DFT results

At the DFT (r2SCAN) level, a Ga4BP5(11-20) slab in R3m (t_film = 7.4 Å) shows a valence band maximum below the vacuum level of 5.58 eV.
At the hybrid DFT (HSE06) level, a ZrTl4Te4(110) slab in C2/m (t_film = 8.1 Å) shows a valence band maximum below the vacuum level of 4.79 eV.